Calculated properties

- methyl-functionalized amorphous SiO2 (model of SiOCH) with 2.8 Si-CH3/nm² and 1.4 OH/nm², NH3 adsorbed on a full inhibitor layer of (dimethylamino)trimethylsilane (bound by SiMe3(NMe2) + H* → SiC3H9* + C2H7N; 0.7 per nm²), 1.45 nm² surface unit cell: r2SCAN+rVV10 (remark: one patch of a glass that a learned potential made; the slab may have a lower form) shortest distance from the molecule's H to the surface's O 2.54 Å, net Bader charge of the adsorbed molecule 0.01 e